According to r²SCAN+rVV10, a slab model of the monoclinic HfO₂ (1̄11) surface (P21/c, free-standing, 6 cation layers) (bare, doped with 1 La for Hf and 1 interstitial H per 44 Å² cell, dopants in the outermost cation layer) (remark: this method missed its lab check) has a seg. energy w.r.t. mid-film (negative means favorable) of -2.943 eV per La.